First-principles data

1. hexagonal ZrSSe (No. 186), neutral point defect Zrᵢ, supercell size: 24 atoms, reference: pure elements: PET-OMat-S (machine-learned potential) (remark: doubtful: it includes the strain energy of another functional's geometry) formation energy -3.78 eV
2. hexagonal MoTiS₄ (No. 187), neutral point defect V_S (next to 3 Mo), supercell size: 24 atoms, reference: pure elements: PBE+D3(BJ) formation energy 3.51 eV
3. tetragonal Al₂Cu₃Ni₃ (No. 115), neutral point defect V_Al, supercell size: 32 atoms, reference: pure elements: PET-OMat-S (machine-learned potential) formation energy 2.85 eV
4. Pb6SnSe7 (I4/mmm), neutral Pb vacancy (site 2 of 3), 28-atom cell, from the pure elements: WC (remark: doubtful: it includes the strain energy of another functional's geometry) formation energy 2.94 eV
5. monoclinic In₄BAs₂Sb₃ (No. 8), neutral point defect In_As (site 2 of 2), supercell size: 30 atoms, reference: pure elements: GGA-PBEsol formation energy 1.84 eV
6. defect chalcopyrite CdGa2Se4 (I-4), neutral Cd vacancy, 35-atom cell, from the pure elements: SevenNet-l3i5 (machine-learned potential) formation energy 2.63 eV
7. rhombohedral AlGa₅As₆ (No. 146), neutral point defect V_As (site 4 of 4), supercell size: 48 atoms, reference: pure elements: r²SCAN (remark: doubtful: it includes the strain energy of another functional's geometry) formation energy 4.02 eV
8. Al6P5N (P31m), neutral P vacancy (site 2 of 2), 36-atom cell, from the pure elements: PET-OMat-S (machine-learned potential) formation energy 3.73 eV
9. monoclinic Al₆PAs₂Sb₃ (No. 6), neutral point defect V_Al (site 5 of 6), supercell size: 48 atoms, reference: pure elements: LAK (remark: doubtful: it includes the strain energy of another functional's geometry) formation energy 1.99 eV
10. hexagonal manganese diboride (No. 191), neutral point defect V_Mn, Mn-rich case, periodic cell with 24 atoms: GGA-PBEsol formation energy 1.56 eV
11. Pt₃SSe₅, neutral point defect Pt_Se (site 3 of 5) in a sheet, supercell size: 27 atoms, reference: pure elements: LDA formation energy 2.29 eV
12. Ge13Si3 (Cm), neutral Si vacancy (site 1 of 2), 32-atom cell, Ge-rich: GGA-PBE (remark: doubtful) formation energy 2.16 eV
13. Mo2S3Se (P3m1), neutral S interstitial, 24-atom cell, from the pure elements: PET-OMat-S+D3(BJ) (machine-learned potential) formation energy 2.43 eV
14. monoclinic Al₄N₂SbP (No. 6), neutral point defect P_Sb, supercell size: 32 atoms, reference: pure elements: PET-MAD-S 1.6 (machine-learned potential) formation energy -1.79 eV
15. cubic CoFeCrSi (No. 216), neutral point defect V_Cr, supercell size: 32 atoms, reference: pure elements: MACE-MPA-0 (machine-learned potential) formation energy 0.43 eV
16. monoclinic AlB₅N₆ (No. 8), neutral point defect V_N (site 1 of 6), supercell size: 36 atoms, reference: pure elements: LDA (remark: doubtful: it includes the strain energy of another functional's geometry) formation energy 7.91 eV
17. orthorhombic SnCa₃Se₄ (No. 47), neutral point defect Fᵢ, supercell size: 32 atoms, reference: pure elements: r²SCAN formation energy -3.15 eV
18. stannite SnCdCu₂Te₄, neutral point defect V_Cd, supercell size: 32 atoms, reference: pure elements: PET-OMat-S (machine-learned potential) formation energy 1.37 eV
19. trigonal Cd₃BeS₂Se₂ (No. 156), neutral point defect V_Cd (next to 4 Se), supercell size: 32 atoms, reference: pure elements: SevenNet-l3i5 (machine-learned potential) formation energy 2.42 eV
20. Mg3ZnO4 (Pm-3m), neutral Zn vacancy, 32-atom cell, from the pure elements: GGA-PBEsol formation energy 3.90 eV
21. 1T-titanium(IV) selenide, neutral point defect V_Ti, Ti-rich case, periodic cell with 27 atoms: MACE-MPA-0 (machine-learned potential) (remark: doubtful: it includes the strain energy of another functional's geometry) formation energy 5.04 eV
22. orthorhombic LaB₄C₂ (No. 38), neutral point defect V_La, supercell size: 28 atoms, reference: pure elements: GGA-PBE formation energy 1.23 eV
23. orthorhombic Mo₇WN₈ (No. 25), neutral point defect Nᵢ, supercell size: 32 atoms, reference: pure elements: r²SCAN formation energy 3.04 eV
24. trigonal Lu₂Y₂La₂O₉ (No. 156), neutral point defect V_O (next to 1 Lu and 3 Y), supercell size: 45 atoms, reference: pure elements: GGA-PBEsol (remark: doubtful: it includes the strain energy of another functional's geometry) formation energy 6.79 eV